First-principles data

| Formula | Symmetry | Functional | Electron band mass [m_e] |
|---|---|---|---|
| Cs$_2$PbI$_4$ | C2/m | r2SCAN meta-GGA | 0.57 |